{"formula": "SrCsCO₃F", "sg": "Amm2, no. 38", "case": "substitutional La impurity at the Sr site, 1 out of 4", "xc": "WC", "remark": "doubtful: it includes the strain energy of another functional's geometry", "ΔE_sub [eV]": 2.10}
{"formula": "CoPtNi2Si5", "sg": "P3m1", "xc": "HSE06 hybrid DFT", "remark": "doubtful: it includes the strain energy of another functional's geometry", "formation energy [eV atom⁻¹]": -0.34}
{"formula": "RuCaBN", "sg": "P4/nmm, no. 129", "case": "(100) slab, film 7.1 angstroms in thickness", "xc": "r2SCAN meta-GGA", "work function [eV]": 3.59}
{"formula": "Ge₂Si", "sg": "I4₁/amd, no. 141", "case": "neutral Ge vacancy defect, 30-atom supercell, Ge-rich conditions", "xc": "DFT (PBEsol)", "defect formation enthalpy ΔH_f [eV]": 3.01}
{"formula": "La₆SbTe₃S₂", "sg": "C2/m, no. 12", "case": "(010) slab, film 6.5 angstroms in thickness", "xc": "HSE06 hybrid DFT", "average DOS within approximately ±0.2 eV of the Fermi level [states/eV per atom]": 0.408}
{"formula": "BiGaS₂", "sg": "P1̄, no. 2", "xc": "DFT (PBEsol)", "V/N [A^3/atom]": 22.2}
{"formula": "Li4Sr3Ge2N6", "sg": "C2/m", "case": "C substituting for N (5-fold site), 1 in 18", "xc": "SevenNet-0+D3(BJ) (machine-learned potential)", "ΔE_sub [eV]": 2.11}
{"formula": "Sn₂Sc₆O", "sg": "P3̄m1, no. 164", "case": "(0001) slab, film 5.1 angstroms in thickness", "xc": "r2SCAN meta-GGA", "calculated band-gap energy [eV]": 0.00}
{"formula": "SnPd₂Zr", "sg": "Fm3̄m, no. 225", "xc": "HISS", "average DOS within approximately ±0.4 eV of the Fermi level [states/eV per atom]": 0.290}
{"formula": "ordered Ga₀.₄Al₀.₆Sb", "sg": "I4̄m2, no. 119", "case": "(100) slab, film 8.7 angstroms in thickness", "xc": "HISS", "electron affinity χ [eV]": 3.88}
{"formula": "ordered Hf₀.₈Ti₀.₂S₂", "sg": "P3̄m1, no. 164", "case": "substitutional Nb impurity at the Ti site, 1 out of 4", "xc": "vdW-DF2", "remark": "doubtful", "total magnetic moment per cell [μ_B]": 1, "maximum local spin moment [μ_B]": 0.407}
{"formula": "B20 osmium monosilicide", "xc": "HSE06 hybrid DFT", "formation energy [eV atom⁻¹]": -0.53, "experiment": "formation enthalpy = -65.2 kJ/mol (298 K)"}
{"formula": "InMgPd₈Pt₂Ge₂", "sg": "I4/mmm, no. 139", "xc": "v2-sregTM", "average DOS within approximately ±0.4 eV of the Fermi level [states/eV per atom]": 0.615}
{"formula": "SrAu2AgZn2", "sg": "P-3m1", "case": "(10-10) surface, 3.9 Å film", "xc": "optB88-vdW", "calculated band-gap energy [eV]": 0.00}
{"formula": "Pt₂HfS₂Se₄", "sg": "P3m1, no. 156", "case": "substitutional P impurity at the S site (next to 3 Hf), 1 out of 8", "xc": "r2SCAN meta-GGA", "remark": "doubtful: it includes the strain energy of another functional's geometry", "ΔE_sub [eV]": 2.55}
{"formula": "CuMgAs", "sg": "P3m1, no. 156", "case": "(112̄0) slab, film 8.2 angstroms in thickness", "xc": "AM05", "electron affinity χ [eV]": 4.00}